Calculated properties

PbAs2Te4 (R-3m), in the GeAs2Te4 lattice by r2SCAN+rVV10 (remark: without LO-TO splitting) -> highest-frequency Γ mode without LO–TO splitting 204 cm^-1
SrLa2SnO6 (R3), at 4 GPa by r2SCAN (remark: without LO-TO splitting) -> highest-frequency Γ mode without LO–TO splitting 634 cm^-1
hP12-WB2 (P6_3/mmc) by PBEsol (remark: without LO-TO splitting) -> highest-frequency Γ mode without LO–TO splitting 918 cm^-1
Cs2PoBrCl5 (I4mm) by PBEsol (remark: without LO-TO splitting) -> highest-frequency Γ mode without LO–TO splitting 273 cm^-1
Cu3Sn (P6_3/mmc), under biaxial strain of +3% in the (11-20) plane by BEEF-vdW (remark: without LO-TO splitting) -> highest-frequency Γ mode without LO–TO splitting 191 cm^-1
ordered Al0.25In0.75P0.75As0.25 (Pm) by PET-OMAD-S (machine-learned potential) (remark: without LO-TO splitting) -> highest-frequency Γ mode without LO–TO splitting 394 cm^-1
ScW (P4/nmm), on the lattice of TiW by PET-OMat-S (machine-learned potential) (remark: without LO-TO splitting) -> highest-frequency Γ mode without LO–TO splitting 308 cm^-1
ScLa2Ga3 (P4/mmm) by PBEsol (remark: without LO-TO splitting) -> highest-frequency Γ mode without LO–TO splitting 192 cm^-1